At the DFT-PBEsol level, Mg2GeO4 (Imma) (-1% uniaxial strain along [001]) shows a strain energy of 0.581 meV per atom and a uniaxial stress (tension positive) of -1.806 GPa.

At the DFT (LDA) level, Cd3SnSe4 (I-42m) (uniaxial strain ε = +1% along [100]) shows a strain energy of 0.139 meV per atom and a uniaxial stress (tension positive) of 0.155 GPa.

At the PET-OMat-S (machine-learned potential) level, Sc4Au3In (R-3m) ((10-10)-plane biaxial strain: -1%) shows a strain energy of 1.721 meV per atom and a direction-averaged in-plane stress σip (positive for tension) of -1.357 GPa.

At the GFN1-xTB (tight binding) level, GeSiC2 (P-4m2) (ε_biax = +3% in the (001) plane, all other strains zero) shows a strain energy of 26.42 meV per atom and a direction-averaged in-plane stress σip (positive for tension) of 11.27 GPa.